Simulation summary

At the HSE06 hybrid DFT level, RbNaTiO3 (space group C2/c) shows a formation energy of -2.52 eV/atom. According to r2SCAN meta-GGA, orthorhombic NbAs (space group Pnma) has a formation energy of -0.72 eV/atom. At the r2SCAN meta-GGA level, rhombohedral RuSm6O12 (space group R-3) shows a volume per atom of 14.4 Å³/atom. At the HSE06 hybrid DFT level, orthorhombic Y4O4S3 (space group Amm2) shows a theoretical bandgap energy of 3.13 eV. According to r2SCAN meta-GGA, monoclinic GaSr2GeP (space group P2_1/m) has a density ρ of 4.06 g cm⁻³, an E_compound − E_competing phases of 36 meV/atom and an E_coh per atom of 3.61 eV/atom. At the PBEsol, with HSE06's band energies level, ScAlCO (space group P63mc) shows an electron mobility weighted by the density-of-states effective mass to the power 3/2 of 250 cm²/Vs, a c-axis electron mobility (tetragonal, trigonal or hexagonal) of 35 cm²/Vs and a CB valley factor of 5.4. At the r2SCAN+rVV10 level, InAlTe3 (space group Cc) shows a shear modulus G of 16 GPa and a Young's modulus of 39 GPa. According to r2SCAN+rVV10, orthorhombic Ni3GeS (space group Pnma) has a density ρ of 7.28 g cm⁻³, an E_compound − E_competing phases of 171 meV/atom, an E_coh per atom of 4.57 eV/atom and a Fermi-level density of states of 0.71 per eV per atom. According to r2SCAN+rVV10, tetragonal In2Ir2Ac (space group I4/mmm) has a volume per atom of 22.6 Å³/atom. At the r2SCANh level, Li2ZnSiSe4 (space group I-4) shows a formation energy of -1.03 eV/atom. According to GGA-PBEsol, rhombohedral AlSc3O6 (space group R-3) (temperature: 300) has a κ_lat,c (300 K, BTE, PBEsol) of 14.86 W/(m·K). According to r2SCAN meta-GGA, Hf6CoSb2 (space group P-62m) has a density ρ of 12.48 g cm⁻³, an E_compound − E_competing phases of -50 meV/atom, an E_coh per atom of 5.89 eV/atom and a Fermi-level density of states of 0.54 per eV per atom. At the r2SCAN meta-GGA level, rhombohedral Lu4Ba3O9 (space group R32) shows a K0 of 118 GPa. At the strained cells' levels (r2SCAN, without spin-orbit coupling) level, tetragonal ZnLiPS4 (space group I-4) shows a valence-band deformation potential of 0.5 eV. At the Meep, on r2SCAN level, monoclinic FeMgPr2O6 (space group C2/m) (gap: own, wavelength: 193, period: 100, width: 30, height: 150) shows a wire-grid polarizer extinction ratio at 193 nm of 17.5 dB and a pass-axis transmittance of the wire grid at 193 nm of 34 %. At the r2SCAN meta-GGA level, orthorhombic Tm3B5O12 (space group Pmna) shows a volume per atom of 9.0 Å³/atom. According to r2SCAN+rVV10, tetragonal ZnCu2GeTe4 (space group I-42m) (remark: only rough, in a semimetal) has a ratio of the two largest principal plasma energies (smaller/larger) of 1. According to r2SCAN+rVV10, monoclinic Mg2Ge2As3P (space group C2) has a density ρ of 3.93 g cm⁻³, an E_compound − E_competing phases of 17 meV/atom and an E_coh per atom of 3.42 eV/atom. At the r2SCAN+rVV10 level, orthorhombic Nd4CS2 (space group Cmmm) (remark: 4f moments left out; the magnetic order is undecided) shows a largest atom-resolved magnetic moment of 0.03 μ_B, a saturation magnetisation μ_0M_s of 0.04 T and an absolute value of the spin polarization at EF of 1 %. According to HSE06 hybrid DFT, orthorhombic Nb2Bi2BaO9 (space group Fmm2) has a formation energy of -2.30 eV/atom. According to r2SCAN meta-GGA, orthorhombic SnMgO3 (space group Pbca) has a volume per atom of 12.9 Å³/atom. According to r2SCAN+rVV10, monoclinic Al4SiO8 (space group C2/m) has a density ρ of 3.57 g cm⁻³, an E_compound − E_competing phases of 67 meV/atom and an E_coh per atom of 6.51 eV/atom. As measured, Al4SiO8 (mullite) has a density of 3.08 g/cm³ (white fused mullite, 77.7% Al2O3). At the r2SCAN meta-GGA level, Hf4CO (space group P2/m) shows a theoretical bandgap energy of 0.00 eV. According to HSE06 with independent particles, YCu3Te3 (space group R-3) (wavelength: 160) has an α_HSE06(160 nm) of 147.29 per μm and an independent-particle optical dielectric constant from the HSE06 band structure of 9.81. At the r2SCAN meta-GGA level, monoclinic NbNd2KO6 (space group P2_1/c) shows a volume per atom of 15.4 Å³/atom. According to r2SCAN, with independent particles, orthorhombic Ga2Au3Y (space group Pnma) has a thin-film extinction coefficient (k) at λ = 365 nm of 3.01 and a real part of the film's complex refractive index at 365 nm of 2.11. At the r2SCAN meta-GGA level, monoclinic ZnNa2SiO4 (space group Pc) shows a shear modulus G of 35 GPa and a Young's modulus of 91 GPa. At the r2SCAN meta-GGA level, a (310)-oriented surface of cubic GeSb12O20 (space group I23) shows a surface formation energy of 0.38 J/m². At the r2SCAN meta-GGA level, orthorhombic Y5Si4 (space group Cmce) shows a volume per atom of 23.8 Å³/atom. At the r2SCAN meta-GGA level, hexagonal Pt3Y7 (space group P6_3mc) shows a volume per atom of 26.9 Å³/atom. At the r2SCAN+rVV10, averaged at 300 K level, hexagonal WSn3O6 (space group P6_3) shows a mean hole effective mass mh* of 2.86 mₑ. At the r2SCAN meta-GGA level, trigonal Y3C2 (space group P-3m1) shows a square root of the Fermi-surface average of v_F² of 2.98 10⁵ m/s, an a-axis plasma frequency of 2.53 eV, an ωp (E ∥ b) of 2.53 eV, an ωp,c of 1.05 eV and a r2SCAN mean in-plane plasma frequency ωp,∥ of 2.53 eV.